Mg₃AlN₃ [R3m, #160] / DFT-r2SCAN / total (electronic + ionic) dielectric constant 10.1
BaHgI₂ [Fm3̄m, #225] / r2SCAN+rVV10 / total (electronic + ionic) dielectric constant 14.9
BaRe2O8 [I-4] / DFT-r2SCAN / total (electronic + ionic) dielectric constant 5.7
Mg(BF4)F [Cmc21] / r2SCAN+rVV10 / total (electronic + ionic) dielectric constant 3.6